Simulation summary

r2SCAN gives Mn5Al2Si3 in P21 a volume per atom of 12.7 Å^3/atom. r2SCAN predicts that SrRu2S5 in C2/m, No. 12 (remark: the magnetic order is undecided) has a largest atomic magnetic moment of 0.49 μ_B, a magnetization of 0.08 T, a magnitude of the spin polarization at the Fermi level of 37 % and a ferromagnetic stabilization energy relative to the lowest competing magnetic order of 4 meV per magnetic atom.